Simulation summary

[DFT-r2SCAN] beta′-Mg9Si5, point defect Li_Si (site 2 of 3), 1 in 10: mean density of states in a window of roughly ±0.4 eV centred on E_F = 0.207 states/eV per atom
[OFR2] Hf5Ru4Co (space group P4/mmm): mean density of states in a window of roughly ±0.2 eV centred on E_F = 0.404 states/eV per atom
[DFT-HSE06] (10-10) InNi2Y surface (space group No. 194), 7.5 Å film: calculated E_g = 0.00 eV
[DFT-PBEsol] (010) K2PbSSe surface (space group No. 11), 6.5 Å film: valence band maximum below the vacuum level = 3.87 eV